{"compound": "C2/m In2Ge2O7(110) on Cmcm InPO4(112)", "method": "r2SCAN+rVV10", "ideal work of separation [J/m2]": 1.55, "minimum distance across the interface d_min [Å]": 2.06, "interfacial dipole [eV]": -0.62}
{"compound": "I4/mcm Zr2Si (211) on P6_3cm YInO3 (11-20)", "method": "r2SCAN+rVV10", "remark": "this method failed a lab check: work of separation", "ideal work of separation [J/m2]": 2.34}
{"compound": "film of Cu (001) on ZrO2 (111) (baddeleyite type)", "method": "r2SCAN+rVV10", "remark": "this method failed a lab check: a work of adhesion's change between two substrates", "ideal work of separation [J/m2]": 1.09, "adhesion work (no more than twice the surface energy of the metal) [J/m2]": 1.09, "Young contact angle θY [deg]": 117, "observed": "Cu on ZrO2: work of adhesion 0.65 J/m² (liquid metal)"}
{"compound": "AgMg(110) on B-ended ScB2(11−21) (aluminium diboride structure)", "method": "r2SCAN+rVV10", "ideal work of separation [J/m2]": 2.74, "adhesion work (no more than twice the surface energy of the metal) [J/m2]": 2.18, "Young contact angle θY [deg]": 0, "interfacial spacing d [Å]": 1.60}